DFT results

compound & symmetry & system & functional & remark & surface energy per unit area [J m-2] \\
\hline
AgFeCl$_5$ (010) surface & C2/c & - & r2SCAN+rVV10 & - & 0.23 \\
Ag3In2 & P-3m1 & (11-21) surface & r²SCAN & perhaps lowered by a distortion & 0.47 \\
tetragonal PbPr2Se4(100) & I-42d, no. 122 & - & r²SCAN & - & 0.45 \\
Hf5O2 & C2/c & (001) surface & r²SCAN & - & 2.25 \\
CdInAsS (01$\bar{1}$8) surface & R3m & - & r²SCAN & - & 0.51 \\
Y$_3$PdO (001) surface & Cmcm & - & r²SCAN & - & 1.04 \\
Th$_2$CI$_3$ (110) surface & Ibam & - & r²SCAN & perhaps lowered by a distortion & 0.21 \\
hetaerolite (ZnMn$_2$O$_4$) & - & (001) facet & r²SCAN & may be polar & 1.10 \\
zinc blende MgS (110) surface & - & - & r²SCAN & - & 0.67 \\
Sr2GaSbO6 & R-3 & (10-14) surface & r²SCAN & - & 1.41 \\
AlTi$_4$N$_3$ (10$\bar{1}$2) surface & P6$_3$/mmc & - & r²SCAN & - & 2.16 \\
Cs3SbS3 & P213 & (211) surface & r2SCAN+rVV10 & - & 0.30 \\
LiCaP (011) surface & Pnma & - & r²SCAN & - & 0.98 \\
NaLu2F7 & Cmm2 & (110) surface & r²SCAN & - & 0.51 \\
Li$_6$Au (110) surface & Cmcm & - & PBEsol & - & 0.53 \\
RbLiO & Pnma & (102) surface & r2SCAN+rVV10 & - & 0.51 \\
Tb$_3$Ni$_4$Si$_4$ (107) surface & Immm & NM calculation & r²SCAN & - & 1.52 \\
rhombohedral DyKTe2(10-17) & R-3m, no. 166 & - & r²SCAN & - & 0.36 \\
CdZn4S5 & P3m1 & (10-10) surface & r²SCAN & - & 0.45 \\
Ga$_8$SiO$_{14}$ (011) surface & Pmc2$_1$ & - & r²SCAN & may be polar & 1.05 \\
SrIr$_4$B$_4$ (110) surface & P4$_2$/n & - & r²SCAN & - & 1.58 \\
CaSe & F-43m & (110) surface & r2SCAN+rVV10 & - & 0.58 \\
rock salt PbSe (311) surface & Fm$\bar{3}$m & - & r2SCAN+rVV10 & - & 0.48 \\
LaMg$_3$Ga$_2$ (001) surface & C2/m & - & r²SCAN & - & 1.01 \\